crystal, symmetry, system, theory, remark, E_surf [J/m^2]
rock-salt LaSb, Fm-3m, (100) surface, DFT-r2SCAN, -, 0.54
orthorhombic KBa2O, "Cmme, no. 67", (010) surface, r2SCAN+rVV10, -, 0.19
rocksalt RbBr, -, (110) surface, DFT-r2SCAN, -, 0.19
Zr2Ni6Cu, C2/m, "(26-1) surface, no spin", DFT-r2SCAN, -, 2.33
tetragonal Mo2Be, "I4/mcm, no. 140", (310) surface, DFT-r2SCAN, -, 3.15
Zn2Si2AsP3, C2, (210) surface, DFT-r2SCAN, -, 0.96
Ca2Mn3O8, C2/m, (31-1) surface, DFT-r2SCAN, -, 0.98
cubic HgCr2O4, "Fd-3m, no. 227", (210) surface, r2SCAN+U, -, 1.53
rhombohedral Y2Mn5Co12, "R-3m, no. 166", (0001) surface, DFT-r2SCAN, -, 1.83
monoclinic Ag2GeS3, "Cc, no. 9", (110) surface, DFT-r2SCAN, may be polar, 0.36
triclinic Pd4Cu5Al, "P-1, no. 2", (201) surface, DFT-r2SCAN, -, 1.57
hexagonal YMgPd, "P-62m, no. 189", (10-10) surface, DFT-r2SCAN, -, 1.14